Relaxed structures from a DFT study of a C dangling bond (backed by three Si) near the interface of SiO2 on the polar faces of 4H-SiC

They can include metastable forms and reference structures, such as a clean host or a free molecule. Learned potentials proposed many of the starting structures, and made any amorphous part.

A reaction's end (C91FH7O63Si120), relaxed in r2SCAN:
282
Lattice="11.0972 0 0 -0.4268 11.089 0 -0.8096 0.6209 25.9901" pbc="T T T"
C 2.63 7.487 0.394
C 4.036 4.669 0.499
C 4.931 1.636 0.64
C 7.954 1.056 0.747
C 0.861 5.215 0.714
C 6.29 6.869 0.737
C 8.265 9.049 0.71
C 2.325 10.54 0.73
C 10.851 0.117 0.766
C 1.884 2.376 0.753
C 9.98 3.029 0.781
C 7.012 3.897 0.784
C 9.194 6.042 0.81
C 0.083 8.284 0.794
C 5.355 9.858 0.783
Si 2.591 5.723 1.135
F 3.974 7.472 1.12
Si 3.631 2.895 1.228
Si 5.742 5.157 1.308
Si 1.758 8.861 1.324
Si 7.013 10.36 1.254
Si 4.082 11.002 1.332
Si 1.471 0.655 1.368
Si 6.585 2.179 1.356
Si 0.558 3.523 1.383
Si 8.723 4.309 1.392
Si -0.245 6.561 1.436
Si 7.947 7.322 1.369
Si 9.941 9.523 1.389
Si 9.622 1.358 1.501
Si 5.367 8.281 1.501
C 2.753 5.854 3.094
C 6.603 2.16 3.244
C 3.632 2.908 3.159
C 5.744 5.122 3.203
C 1.933 8.798 3.202
C 7.082 10.337 3.22
C 4.047 11.051 3.237
C 1.488 0.672 3.253
C 9.62 1.4 3.337
C 0.627 3.608 3.259
C 8.745 4.362 3.266
C -0.208 6.571 3.287
C 7.92 7.334 3.258
C 4.988 8.099 3.308
C 10.021 9.532 3.271
Si 5.322 3.395 3.846
Si 2.352 4.131 3.815
Si 4.477 6.356 3.82
Si 1.51 7.072 3.841
Si 6.19 0.433 3.865
Si 3.204 1.184 3.853
Si 0.227 1.897 3.923
Si 8.309 2.638 3.896
Si 10.455 4.844 3.894
Si 7.458 5.608 3.865
Si 9.614 7.814 3.906
Si 6.674 8.608 3.919
Si 3.65 9.324 3.853
Si 0.644 10.034 3.879
Si 8.753 10.77 3.921
C 5.329 3.39 5.748
C 2.359 4.136 5.73
C 4.468 6.351 5.729
C 1.513 7.081 5.741
C 6.189 0.424 5.764
C 3.201 1.183 5.761
C 0.221 1.905 5.798
C 8.314 2.64 5.778
C 10.459 4.856 5.773
C 7.46 5.608 5.757
C 9.613 7.816 5.785
C 6.635 8.581 5.792
C 3.627 9.311 5.755
C 0.647 10.036 5.774
C 8.754 10.768 5.801
Si 1.503 0.678 6.407
Si 9.6 1.408 6.399
Si 6.601 2.146 6.385
Si 3.629 2.902 6.389
Si 0.658 3.637 6.385
Si 8.744 4.369 6.382
Si 5.745 5.12 6.367
Si 2.78 5.853 6.384
Si -0.193 6.584 6.379
Si 7.896 7.333 6.391
Si 4.907 8.077 6.377
Si 1.931 8.805 6.39
Si 10.036 9.542 6.412
Si 7.043 10.298 6.422
Si 4.055 11.035 6.392
C 1.496 0.679 8.298
C 9.596 1.405 8.271
C 6.598 2.139 8.269
C 3.63 2.897 8.29
C 0.662 3.638 8.265
C 8.749 4.368 8.259
C 5.744 5.123 8.252
C 2.776 5.852 8.284
C -0.192 6.59 8.256
C 7.886 7.34 8.26
C 4.905 8.074 8.273
C 1.925 8.805 8.283
C 10.033 9.545 8.294
C 7.035 10.296 8.308
C 4.051 11.03 8.292
Si 7.009 3.869 8.85
Si 9.183 6.122 8.844
Si 7.892 0.933 8.932
Si 4.899 1.662 8.946
Si 1.927 2.411 8.932
Si 10.057 3.119 8.863
Si 4.05 4.619 8.926
Si 1.072 5.356 8.92
Si 6.182 6.842 8.901
Si 3.206 7.575 8.924
Si 0.217 8.31 8.912
Si 8.317 9.057 8.919
Si 5.326 9.795 8.932
Si 2.349 10.532 8.922
Si -0.646 11.278 8.92
C 10.066 3.107 10.724
C 6.999 3.86 10.702
C 9.179 6.128 10.692
C 7.893 0.936 10.841
C 1.922 2.419 10.839
C 4.053 4.62 10.835
C 1.067 5.353 10.831
C 6.18 6.84 10.798
C 3.207 7.577 10.831
C 0.208 8.305 10.802
C 8.311 9.056 10.812
C 5.323 9.794 10.836
C 2.341 10.533 10.811
C -0.653 11.285 10.812
C 4.894 1.661 10.877
Si 8.747 4.364 11.121
Si 1.487 0.685 11.422
Si 5.785 5.103 11.406
Si -0.242 6.571 11.413
Si 7.897 7.309 11.404
Si 1.91 8.809 11.431
Si 10.029 9.553 11.412
Si 9.602 1.437 11.468
Si 6.619 2.175 11.467
Si 3.615 2.911 11.511
Si 0.618 3.632 11.469
Si 2.779 5.854 11.468
Si 4.914 8.07 11.476
Si 7.034 10.29 11.453
Si 4.034 11.008 11.489
C 8.749 4.347 12.845
C 1.488 0.687 13.279
C 5.826 5.09 13.289
C -0.274 6.543 13.316
C 7.912 7.28 13.301
C 1.888 8.806 13.305
C 10.028 9.569 13.281
C 7.032 10.289 13.341
C 9.596 1.463 13.446
C 6.63 2.185 13.402
C 0.576 3.635 13.421
C 2.794 5.868 13.375
C 4.928 8.064 13.42
C 4.029 10.989 13.41
C 3.594 2.93 13.474
Si 7.647 5.448 13.819
Si 8.366 2.888 13.903
Si 10.207 4.803 13.87
Si 4.564 6.308 13.942
Si 1.432 7.083 13.912
Si 9.607 7.825 13.865
Si 0.629 10.055 13.901
Si 8.74 10.789 13.944
Si 6.177 0.433 13.977
Si 3.175 1.156 13.975
Si 0.238 1.884 14.006
Si 5.357 3.421 13.98
Si 6.67 8.536 13.975
Si 3.564 9.225 14.045
Si 2.257 4.203 14.056
C 8.731 4.418 15.17
H 1.267 7.16 15.358
O 9.544 7.959 15.497
O 0.68 10.225 15.548
O 6.053 0.42 15.592
O 2.971 1.036 15.608
O 5.511 3.631 15.614
O 4.793 6.171 15.574
O 6.99 8.575 15.609
O 8.74 10.533 15.578
O 0.443 1.674 15.668
O 1.997 4.482 15.672
O 3.321 8.947 15.66
Si 8.487 9.021 16.14
Si 1.543 0.558 16.235
H 8.712 4.461 16.255
Si 5.183 4.919 16.542
H 10.411 1.765 17.094
Si 2.392 5.132 17.112
O 2.426 6.749 17.109
Si 3.057 8.248 17.117
Si 6.22 0.748 17.15
O 7.453 1.782 17.292
O 3.875 4.575 17.429
O 4.889 1.47 17.745
O 6.271 5.279 17.675
O 8.738 8.968 17.707
O 1.66 0.431 17.836
O 4.516 8.184 17.794
O 10.017 1.538 17.949
O 6.064 10.41 17.885
O 2.063 9.107 18.064
O 1.49 4.573 18.334
Si 8.603 2.162 18.365
O 8.718 3.784 18.496
Si 5.555 9.066 18.642
O 8.94 6.484 18.695
Si 8.357 7.982 18.923
Si 1.46 10.329 18.941
O 6.746 8.044 19.023
Si 4.55 2.211 19.149
O 2.984 2.588 19.271
Si 5.879 5.035 19.271
O 5.477 3.481 19.435
Si 8.7 5.075 19.476
O 0.027 10.03 19.617
Si 1.875 3.687 19.652
H 4.833 5.933 19.748
O 8.14 1.471 19.753
O 4.835 9.54 19.996
O 7.232 5.223 20.144
O 0.52 2.979 20.194
O 2.481 10.65 20.181
O 4.95 1.146 20.287
O 8.983 8.608 20.256
O 9.807 4.862 20.628
Si 4.037 10.754 20.683
Si 10.038 9.711 20.769
O 2.436 4.626 20.88
Si 8.637 1.183 21.257
Si -0.524 3.592 21.287
O 9.225 11.005 21.285
O 9.499 2.482 21.72
O 0.967 6.637 21.664
O -0.302 8.998 22.007
O 7.316 0.95 22.171
Si 1.634 5.234 22.157
O 4.498 10.668 22.236
O 0.405 4.194 22.498
Si 0.08 7.58 22.635
O 9.87 6.748 23.142
Si 5.602 11.552 23.058
O 2.524 5.556 23.477
O 5.215 1.642 23.767
O 1.045 7.872 23.892
O 8.751 4.453 24.099
O 4.063 3.726 24.234
O 2.282 10.093 24.21
O 9.715 2.034 24.316
O 5.068 6.029 24.349
O 6.612 8.309 24.263
O 8.704 10.373 24.344
O 6.178 10.731 24.299
O -0.019 11.285 24.325
O 2.639 1.573 24.357
Si 9.512 5.869 24.446
O 3.837 8.139 24.418
Si 3.658 5.211 24.6
Si 2.297 8.545 24.613
Si 4.084 2.216 24.743
Si 7.281 9.713 24.842
Si 5.303 7.555 24.873
Si 1.492 11.32 24.872
Si 9.611 11.636 24.888
Si 8.748 3.118 25.047
O 7.396 2.159 25.339
O -0.17 5.661 25.263
O 8.494 6.769 25.345
H 0.992 3.009 25.647
H 6.237 4.505 25.68
H -0.76 8.875 25.688

A reaction's end (C91FH7O63Si120), relaxed in HSE06:
282
Lattice="11.0972 0 0 -0.4268 11.089 0 -0.8096 0.6209 25.9901" pbc="T T T"
C 5.072 2.143 0.372
F 5.01 0.657 0.482
C 4.071 4.669 0.455
C 3.153 7.597 0.648
C 7.935 1.036 0.725
C 0.97 5.278 0.737
C 6.185 6.812 0.705
C 8.27 9.035 0.71
C 10.855 0.105 0.783
C 1.897 2.352 0.76
C 10.018 3.039 0.807
C 7.121 3.974 0.781
C 9.206 6.083 0.826
C 0.16 8.266 0.819
C 2.293 10.487 0.789
C 5.338 9.6 0.874
Si 3.594 2.984 1.212
Si 2.745 5.848 1.171
Si 6.703 2.296 1.328
Si 5.76 5.125 1.288
Si 6.961 10.26 1.284
Si 1.466 0.63 1.406
Si 0.608 3.554 1.397
Si 8.791 4.351 1.417
Si 7.86 7.321 1.355
Si 4.901 7.982 1.361
Si 1.857 8.752 1.359
Si 9.968 9.49 1.386
Si 9.618 1.343 1.502
Si -0.219 6.571 1.456
Si 3.991 10.529 1.493
C 3.625 2.874 3.14
C 2.749 5.806 3.132
C 6.585 2.135 3.206
C 5.728 5.08 3.194
C 7.874 7.302 3.24
C 1.9 8.768 3.25
C 7.043 10.288 3.215
C 1.467 0.642 3.274
C 9.597 1.365 3.337
C 0.62 3.582 3.272
C 8.743 4.341 3.282
C -0.223 6.548 3.306
C 4.867 7.989 3.268
C 9.999 9.501 3.269
C 4.025 10.989 3.267
Si 6.18 0.397 3.847
Si 3.181 1.151 3.848
Si 5.31 3.364 3.836
Si 2.339 4.097 3.826
Si 6.58 8.544 3.844
Si 0.205 1.87 3.927
Si 8.299 2.612 3.89
Si 10.449 4.821 3.908
Si 7.437 5.577 3.857
Si 4.444 6.289 3.854
Si 1.496 7.036 3.866
Si 9.578 7.785 3.897
Si 3.606 9.231 3.91
Si 0.616 9.996 3.892
Si 8.723 10.727 3.91
C 6.168 0.398 5.744
C 5.312 3.354 5.738
C 2.344 4.097 5.735
C 7.439 5.574 5.749
C 6.588 8.541 5.746
C 3.185 1.151 5.753
C 0.199 1.873 5.798
C 8.293 2.609 5.769
C 10.445 4.826 5.781
C 4.45 6.302 5.752
C 1.496 7.045 5.759
C 9.585 7.785 5.778
C 3.606 9.272 5.785
C 0.623 10.005 5.783
C 8.727 10.733 5.789
Si 1.483 0.646 6.404
Si 9.577 1.373 6.389
Si 6.583 2.114 6.376
Si 3.614 2.868 6.387
Si 0.641 3.604 6.386
Si 8.726 4.34 6.374
Si 5.73 5.082 6.369
Si 2.762 5.813 6.396
Si -0.216 6.556 6.378
Si 7.863 7.307 6.367
Si 4.888 8.033 6.382
Si 1.904 8.771 6.403
Si 10.01 9.51 6.406
Si 7.014 10.256 6.394
Si 4.038 11.006 6.389
C 5.729 5.09 8.249
C 7.862 7.315 8.241
C 1.481 0.653 8.292
C 9.577 1.375 8.259
C 6.581 2.108 8.258
C 3.616 2.867 8.284
C 0.647 3.61 8.261
C 8.732 4.339 8.251
C 2.758 5.82 8.289
C -0.211 6.564 8.252
C 4.887 8.043 8.273
C 1.906 8.777 8.288
C 10.012 9.517 8.288
C 7.013 10.264 8.286
C 4.036 11.004 8.285
Si 6.993 3.838 8.838
Si 9.163 6.099 8.827
Si 7.874 0.901 8.916
Si 4.884 1.634 8.941
Si 1.912 2.384 8.926
Si 10.041 3.089 8.85
Si 4.035 4.589 8.921
Si 1.052 5.328 8.917
Si 6.166 6.812 8.893
Si 3.189 7.547 8.922
Si 0.197 8.283 8.908
Si 8.295 9.03 8.905
Si 5.309 9.767 8.922
Si 2.333 10.506 8.917
Si -0.663 11.25 8.909
C 10.055 3.081 10.708
C 6.985 3.833 10.686
C 9.163 6.109 10.674
C 7.879 0.91 10.824
C 1.91 2.397 10.83
C 4.039 4.595 10.825
C 1.052 5.329 10.823
C 6.167 6.817 10.787
C 3.193 7.554 10.824
C 0.194 8.282 10.795
C 8.295 9.033 10.798
C 5.309 9.772 10.825
C 2.329 10.511 10.804
C -0.667 11.262 10.798
C 4.881 1.638 10.868
Si 8.734 4.342 11.091
Si 1.473 0.663 11.408
Si 5.773 5.079 11.388
Si -0.258 6.548 11.401
Si 7.883 7.287 11.39
Si 1.898 8.787 11.421
Si 10.014 9.531 11.396
Si 7.019 10.269 11.44
Si 9.588 1.415 11.452
Si 6.607 2.152 11.451
Si 3.602 2.889 11.502
Si 0.605 3.609 11.458
Si 2.765 5.83 11.454
Si 4.902 8.049 11.465
Si 4.024 10.986 11.481
C 8.741 4.33 12.813
C 1.477 0.669 13.263
C 5.819 5.073 13.266
C -0.285 6.523 13.3
C 7.902 7.26 13.284
C 1.879 8.788 13.295
C 10.018 9.549 13.263
C 7.019 10.274 13.327
C 9.585 1.446 13.423
C 6.622 2.171 13.38
C 0.566 3.618 13.409
C 2.786 5.85 13.355
C 4.921 8.048 13.403
C 4.022 10.973 13.403
C 3.584 2.914 13.462
Si 10.195 4.783 13.844
Si 7.64 5.427 13.79
Si 9.596 7.807 13.848
Si 8.358 2.873 13.871
Si 4.557 6.291 13.916
Si 1.423 7.062 13.895
Si 0.619 10.038 13.885
Si 8.73 10.77 13.921
Si 6.17 0.426 13.969
Si 3.162 1.139 13.96
Si 0.226 1.865 13.989
Si 5.35 3.409 13.96
Si 2.248 4.19 14.042
Si 6.665 8.52 13.96
Si 3.557 9.209 14.033
C 8.721 4.398 15.129
H 1.266 7.133 15.342
O 4.795 6.162 15.543
O 9.538 7.945 15.477
O 0.67 10.211 15.529
O 8.738 10.518 15.55
O 6.061 0.458 15.586
O 2.953 1.022 15.589
O 0.429 1.653 15.648
O 5.514 3.631 15.589
O 6.994 8.566 15.589
O 1.995 4.491 15.657
O 3.33 8.945 15.651
Si 8.489 9.012 16.12
Si 1.529 0.542 16.217
H 8.704 4.44 16.213
Si 5.187 4.918 16.513
Si 6.213 0.789 17.147
H 10.404 1.797 17.07
Si 2.405 5.149 17.088
O 2.457 6.764 17.085
Si 3.08 8.263 17.115
O 7.45 1.81 17.315
O 3.881 4.577 17.4
O 6.271 5.297 17.641
O 4.884 1.518 17.739
O 8.752 8.987 17.687
O 4.532 8.224 17.806
O 1.226 11.505 17.818
O 10.021 1.602 17.935
O 6.05 10.453 17.881
O 2.081 9.112 18.065
O 1.508 4.617 18.322
Si 8.611 2.217 18.363
O 8.721 3.841 18.472
O 8.956 6.534 18.7
Si 5.572 9.108 18.653
Si 8.389 8.035 18.934
Si 1.486 10.337 18.94
O 6.779 8.111 19.04
Si 4.559 2.263 19.146
Si 5.886 5.073 19.239
O 3.008 2.673 19.32
O 5.501 3.52 19.421
Si 8.703 5.123 19.463
Si 1.895 3.78 19.668
H 4.834 5.97 19.707
O 0.084 10.033 19.667
O 8.184 1.554 19.772
O 4.87 9.583 20.014
O 7.231 5.274 20.116
O 0.554 3.061 20.218
O 2.523 10.69 20.155
O 4.972 1.193 20.272
O 9.037 8.651 20.262
O 9.795 4.9 20.622
Si 4.067 10.803 20.677
Si 10.082 9.746 20.814
O 2.414 4.782 20.865
Si 8.691 1.24 21.264
Si -0.502 3.666 21.298
O 9.263 11.057 21.27
O 9.557 2.528 21.747
O 0.981 6.82 21.725
Si 1.62 5.391 22.149
O -0.302 9.102 22.114
O 7.373 0.985 22.178
O 4.523 10.752 22.233
O 0.416 4.323 22.485
Si 0.152 7.721 22.787
Si 5.644 11.614 23.046
O 9.953 6.835 23.241
O 2.462 5.767 23.487
O 5.279 1.776 23.688
O 3.881 3.866 23.816
O 8.836 4.473 24.13
O 1.094 8.014 24.073
O 9.775 2.049 24.347
O 5.1 6.014 24.298
O 3.896 8.135 24.283
O 6.634 8.33 24.289
O 2.414 10.14 24.336
O 6.168 10.776 24.305
O 2.698 1.613 24.425
O 8.71 10.41 24.363
O 0.043 11.311 24.379
Si 4.082 2.454 24.478
Si 3.636 5.298 24.501
Si 9.582 5.897 24.494
Si 5.312 7.546 24.837
Si 2.435 8.591 24.792
Si 7.279 9.748 24.851
Si 1.555 11.337 24.932
Si 9.652 11.643 24.91
Si 8.802 3.131 25.068
O 7.451 2.152 25.344
O -0.11 5.68 25.315
O 8.527 6.76 25.379
H 0.979 2.981 25.659
H 6.341 4.591 25.677
H -0.66 8.837 25.715
